Formula	Case	Functional	Remark	⁶⁷Zn quadrupolar coupling constant C_Q [MHz]	Quadrupole asymmetry parameter η
non-crystalline InGaZnO₄ formed by cooling at 270 kelvin per picosecond	Zn atom (bonded to 3 O at 1.90 to 1.97 Å), non-defective cell, melt-quench realization 8	r2SCAN meta-GGA	such values missed their lab check; a learned potential made the glass	46.0	0.50